DFT results

compound, symmetry, case, functional, surface energy [J/m^2]
Ga3NO3, P63/m, "(0001) surface, 7.8 Å film", SevenNet-0 (machine-learned potential), 1.00